Computed values

Crystal	Symmetry	System	Method	Remark	Result
oxidation of the In–Sb bond in the InSb cluster model InCl2(H2O)-SbH2 by H2O2 in aqueous solution	-	reactants plus 3 explicit H2O, etchant conc. 1 M, multistep oxidative route	r2SCAN-D4/SMD//B3LYP-D4	this method missed its lab check; the change with temperature is unreliable; the metal has fewer neighbors than in many solids, so may react far more easily than its film; the metal may hold too few waters; ωB97M-V's barriers on metals are below measured ones	log10 of the Eyring rate constant per bond (s⁻¹) at 80 °C and 1 M etchant 0.6
dissociation of SiH2Cl2* into SiH2Cl* and Cl* on the Si-terminated NiSi2(111) surface precovered with 15.6 Si atoms/nm²	-	periodic surface cell of 1.15 square nanometres	r2SCAN+rVV10//rev-vdW-DF2	the same calculation in rev-vdW-DF2 missed its lab check on clean surfaces' barriers	reaction barrier measured from the adsorbed reactant 0.64 eV; transition-state energy referenced to the vapor-phase reactant 0.32 eV; TS energy shift, covered minus clean surface, gas-referenced 0.01 eV
adsorbate-free monoclinic ZrO2(001)	-	etch step *ZrBr2 + HBr(g) → *ZrBr2-Br + H (on 1 O), where Br is shared with Zr (HBr splitting its H-Br bond; once the site has reacted with 2 HBr), lateral cell size: 1.07 nm²	HSE06-D3(BJ)//r2SCAN+rVV10	the surface is metastable, as it has a lower form	calculated thin-slab energy gap before the reaction step, taking surface states into account 4.12 eV; pre-reaction highest occupied energy level of the slab with respect to vacuum -7.47 eV; lowest unoccupied level of the slab relative to the vacuum level before reaction -3.36 eV
HfO2	Pca2_1, #29	C(O)–Mg(Hf) center, defect charge +2, O site with CN = 3, C1 point symmetry	RPBE at r2SCAN's lattice	-	average C–O bond length over 2 bonds to the defect C 1.321 Å